1. Al$_{4}$CoMnO$_{8}$ (F-43m): r2SCAN+rVV10 (remark: not the ground state) E$_{form}$ -2.87 eV atom⁻¹
2. Co$_{3}$FeZn$_{4}$ (P4/mmm), biaxial ε$_{∥}$ = +1.5%, (001) plane: r²SCAN average DOS within approximately ±0.2 eV of the Fermi level 0.417 states/eV per atom, spin polarization near the Fermi level -14.07 %, largest atomic spin magnetic moment 2.740 μB, total energy per atom referenced to zero strain 2.696 meV/atom, mean in-plane normal stress in the tension-positive convention 2.151 GPa
3. MgPd3Cu2 (P-3m1), +4.5% biaxial strain in the (10-10) plane, other dimensions held: LDA average DOS within approximately ±0.2 eV of the Fermi level 0.222 states/eV per atom, total energy per atom referenced to zero strain 55.99 meV/atom, mean in-plane normal stress in the tension-positive convention 13.52 GPa
4. magnesium metaborate (I4/m): r²SCAN E$_{form}$ -2.59 eV atom⁻¹
5. PdPt$_{6}$Ti (C2/m): r²SCAN E$_{form}$ -0.49 eV atom⁻¹
6. Co$_{6}$Mn$_{5}$Pt (Cmmm): r²SCAN (remark: doubtful: the average over energy may be far from the value at the Fermi level itself, and can even change the other way) average DOS within approximately ±0.4 eV of the Fermi level 0.818 states/eV per atom
7. C$_{2}$GeSi$_{7}$ (Imm2), external pressure of 6 GPa: PBEsol average DOS within approximately ±0.2 eV of the Fermi level 0.228 states/eV per atom
8. Se$_{2}$SnZn (P3m1): rev-vdW-DF2 K$_{0}$ 27 GPa
9. AgW (Pm-3m), external pressure of 6 GPa: LDA calculated band gap 0.00 eV
10. YFe2Ge2 (I4/mmm): r²SCAN total magnetic moment per atom 1.05 μ_B/atom
11. C$_{6}$F$_{4}$I$_{2}$ (P2$_{1}$/c), external pressure of 0.5 GPa: HSE06+D3 maximum distance from C to its first-shell neighbors 1.385 angstrom, (V − V$_{0}$)/V$_{0}$ -5.581 %
12. In3Cu2Co2Sb3 (P3m1): PET-OMat-S (machine-learned potential) K$_{0}$ 73 GPa
13. C$_{2}$PbSnTi$_{4}$ (P2/m): r2SCAN+SOC average DOS within approximately ±0.2 eV of the Fermi level 0.604 states/eV per atom
14. Ta5WMn4 (P4/mmm): rMS-RPBEl average DOS within approximately ±0.2 eV of the Fermi level 0.491 states/eV per atom
15. Cu4CdAl (C2/m): MVS average DOS within approximately ±0.2 eV of the Fermi level 0.245 states/eV per atom
16. Au$_{3}$Sb$_{2}$ (Ibam): BEEF-vdW average DOS within approximately ±0.2 eV of the Fermi level 0.421 states/eV per atom